DFT results

compound, system, functional, remark, zero-point correction to the reaction energy (to the separated products) [eV]
otherwise H-covered Ge(001)-2×1, "reaction F* + H* → HF(g) (recombinative desorption) at facing atoms of two dimer rows (Ge-F and Ge-H), 2.56 nm² cell", r²SCAN+rVV10, "a state with two lone dangling bonds may have a lower, spin-polarized form", -0.01